Computed values

According to r2SCAN, monoclinic Hf₅TiC₆ in C2/m has a volume-normalized absorption cross section of a small nanosphere in water (400–700 nm) of 15 μm²/μm³ and a volume-normalized absorption cross section of a small nanosphere in water (700–1350 nm) of 6.7 μm²/μm³.
According to r²SCAN+rVV10, Tl4PoSe5 in I4/m has a volume-normalized absorption cross section of a small nanosphere in water (400–700 nm) of 17 μm²/μm³ and a volume-normalized absorption cross section of a small nanosphere in water (700–1350 nm) of 3.4 μm²/μm³.